{"compound": "SiO2 (amorphous, dried, strained exposed Si, 1.4 free OH/nm²)", "system": "PH3 adsorbed, lateral cell area 1.45 nm², under 10 Pa of gas", "method": "transition-state theory on ωB97M-V//r2SCAN+rVV10", "remark": "not checked against measurements; one patch of a glass that a learned potential made; the slab has a lower form", "log10 of the equilibrium fractional coverage by the intact molecule, ignoring reactions (250 °C)": -6.9}